DFT results

MACE-MPA-0 (machine-learned potential) gives SnO (stannous oxide) [#225] (remark: doubtful: it includes the strain energy of another functional's geometry) an energy relative to the Cmce phase of 366.2 meV atom⁻¹.
WC predicts that BiSn [#119] (remark: doubtful: it includes the strain energy of another functional's geometry) has an energy relative to the Cmce phase of 13.08 meV atom⁻¹.
DFT (PBE) predicts that CoGe2 [I4/mmm] (remark: doubtful: it includes the strain energy of another functional's geometry) has an energy relative to the Cmce phase of 328.8 meV atom⁻¹.
DFT-LDA predicts that bcc bismuth (remark: doubtful) has an energy relative to the Cmce phase of 50.01 meV atom⁻¹.